DFT results

Formula, Space group, Method, Elastic shear modulus [GPa], Elastic modulus [GPa], Poisson ratio, ρ [g/cm^3], B [GPa], Universal anisotropy index (5G_V/G_R + K_V/K_R − 6), experimental value
tetragonal AlScY₂N, P4/mmm, r²SCAN, 74.7, 179, 0.20, 4.34, 99.0, 0.07, -
CuSeO3·2H2O, P212121, r²SCAN, 17.8, 47.6, 0.34, 3.37, 47.2, 1.2, density = 3.31 g/cm³ (chalcomenite)
monoclinic calcium dioxide, C2/c, r²SCAN, 55.5, 141, 0.27, 3.24, 103, 0.23, CaO2 (I4/mmm): density = 3.23 g/cm³
NdFe4Sb12, Im-3, r²SCAN, 60.0, 143, 0.19, 7.86, 76.4, 0.28, -